[PET-OMat-S (machine-learned potential)] PdNi7Ge4Si4 in Pm: bulk modulus = 144 GPa
[EAM (force field)] FeCoPtPdNi8 in Pm, #6: bulk modulus = 179 GPa
[SevenNet-l3i5 (machine-learned potential)] Zn2Ge2AsP3 in C2, #5: bulk modulus = 69 GPa
[LDA] HfTaSe4 in P2/m, #10: bulk modulus = 50 GPa
[PBEsol] ordered AlP0.6As0.4 in Imm2, #44: bulk modulus = 80 GPa
[PBE] Co3Cu in Pm-3m, #221: bulk modulus = 185 GPa
[MACE-MPA-0 (machine-learned potential)] Hf2TiSnO8 in P2: bulk modulus = 164 GPa
[rev-vdW-DF2] Ge4SSe3 in Pm: bulk modulus = 30 GPa
[PBEsol] CoPt2Cu in Pmmm, #47: bulk modulus = 238 GPa
[MACE-MPA-0 (machine-learned potential)] InGa3B2P6 in C2, #5: bulk modulus = 79 GPa
[MACE-MPA-0 (machine-learned potential)] Al3NP2 in Pm, #6: bulk modulus = 105 GPa
[MACE-MPA-0 (machine-learned potential)] Nb4AsP3 in C2: bulk modulus = 203 GPa
[PET-OMat-S+D3(BJ) (machine-learned potential)] Rb2ClI in P4/mmm: bulk modulus = 16 GPa
[PBEsol] Al5PAs4 in I-4m2: bulk modulus = 75 GPa
[PET-OMat-S (machine-learned potential)] Sc2GaBAl4N8 in I-4m2, #119: bulk modulus = 179 GPa
[PBE] MgCd2ZnS4 in Amm2, #38: bulk modulus = 53 GPa
[PET-OMat-S+D3(BJ) (machine-learned potential)] Sb2Y3Al3N8 in Pm, #6: bulk modulus = 116 GPa
[PBEsol] cubic InN: bulk modulus = 135 GPa; vs expt.: InN (wurtzite, P63mc): bulk modulus = 139 GPa (from measured elastic constants)
[SevenNet-l3i5 (machine-learned potential)] BaSrZr2O6 in Pmn21, #31: bulk modulus = 143 GPa
[PBE+D3(BJ)] YScCl6 in R3, #146: bulk modulus = 15 GPa
[PET-MAD-S 1.6+D3(BJ) (machine-learned potential)] Mg7CdS4Te2Se2 in Pm, #6: bulk modulus = 50 GPa
[MACE-MPA-0 (machine-learned potential)] Si2CGe in Pmn21, #31: bulk modulus = 124 GPa
[PET-OMat-S (machine-learned potential)] Co2Cu2Al in Imm2: bulk modulus = 154 GPa
[SevenNet-0 (machine-learned potential)] CoNi2PdSi8 in Pmm2, #25: bulk modulus = 148 GPa